DFT results

compound	symmetry	case	method	remark	result
AgCs3Ge4	No. 59	-	DFT-r2SCAN	-	mass density 4.468 g/cm3; mean distance to the closest neighbouring atom 2.962 Å; a 7.222 Å; cell parameter along the b axis 13.08 Å; lattice constant c 6.271 Å; mean Ag-site bond distance (CN = 4) 2.671 Å
VRuPd2	P4/mmm	-	DFT-PBEsol	-	volume 14 Å^3/atom
MgZn2SSe2	Imm2	-	MACE-MPA-0 (machine-learned potential)	-	Hill-averaged shear modulus GH 23.61 GPa; Young's modulus E in the Hill approximation 62.09 GPa; Hill-averaged Poisson ratio 0.315; polycrystalline P-wave velocity 4.650 km s⁻¹; polycrystalline transverse sound velocity 2.417 km s⁻¹; Debye temperature from elastic constants 280.6 K
high-temperature La2O6W	-	(001) biaxial strain, ε = -2.25%	DFT-HSE06	doubtful	hole effective mass (harmonic mean over directions) 2.262 m₀
Yb2NiPdSb2	P-4m2	-	DFT-PBEsol	-	electron spin polarization in an energy window around EF -63.58 %; maximum site-projected spin moment 0.256 Bohr magnetons; Hill-averaged Poisson ratio 0.298; polycrystalline P-wave velocity 3.819 km s⁻¹; polycrystalline transverse sound velocity 2.047 km s⁻¹; Debye temperature from elastic constants 243.7 K
Al4AsGaSb4	No. 44	pressurized to 1 GPa	DFT-r2SCAN	-	a 4.281 Å; cell parameter along the b axis 21.39 Å; lattice constant c 6.028 Å; mass density 4.449 g/cm3; mean distance to the closest neighbouring atom 2.576 Å; smallest first-neighbour distance of aluminum 2.459 Å
Ag2Cu4Ni	No. 160	-	DFT-PBEsol	-	near-Fermi-level density of states (DOS, window half-width ≈ 0.2 eV) 0.453 states/eV per atom; maximum site-projected spin moment 0.000 Bohr magnetons
F6PtTa	No. 12	(100) plane strained biaxially by -3.6%, remaining dimensions unchanged	TASK	-	near-Fermi-level density of states (DOS, window half-width ≈ 0.2 eV) 0.468 states/eV per atom